Crystal, Symmetry, System, Method, Remark, Result
Ni2Co7Fe, P3m1, "Ru at the Co position (site 2 of 7), 14.3% Ru doping", r²SCAN, -, lattice constant a 2.521 Å; lattice constant c 20.34 Å; mean distance from the doped site to its 12 nearest neighbours 2.552 Å; change in volume per atom 3.897 %
NiCo2Ta (100) surface, I-4m2, 9.0 Å slab, GGA-PBEsol, -, surface energy 3.17 J/m²
Y4Rh2Au, R-3m, "(10-11) surface, 8.2 Å film", r2SCAN+SOC, -, density of states within about 0.2 eV of the Fermi level 0.888 states/eV per atom
CuPd9Zr2, P4/mmm, "neutral vacant Zr site, 24-atom supercell", rMS-RPBEl, -, density of states within about 0.4 eV of the Fermi level 0.886 states/eV per atom
YAgS2, C2/m, -, LDA, -, mean electron effective mass 0.90 electron masses
Z-phase CrNbN (110) surface, -, 10.6 Å slab, GGA-PBEsol, -, density of states within about 0.2 eV of the Fermi level 0.478 states/eV per atom
In3Rh3Nb3Li2Na, Imm2, -, TM, doubtful: it includes the strain energy of another functional's geometry, energy of mixing from LiNbRhIn and NaNbRhIn in the F-43m structure 5.809 meV/atom
AgAu3 (11-20) surface, P-6m2, 5.7 Å slab, EAM (force field), -, surface energy 1.09 J/m²
Ga2InP3, Pmn21, "neutral antisite Ga on the P sublattice (next to 4 Ga), 24-atom supercell, elemental reference states", GAM, doubtful, formation energy 2.45 eV
PbSrSe2 (11-20) surface, R-3m, 8.7 Å slab, MS0, -, electron affinity 2.35 eV
Ga3In2PSb4, Cm, "neutral vacant Ga site (next to 3 P and 1 Sb), 30-atom supercell, elemental reference states", vdW-DF-cx, doubtful: it includes the strain energy of another functional's geometry, formation energy 2.21 eV
Hf3TiS4Se4, Pm, "sheet, 2 layers", LDA, doubtful: the gap is so narrow that the bands may be inverted, mean electron effective mass 0.44 electron masses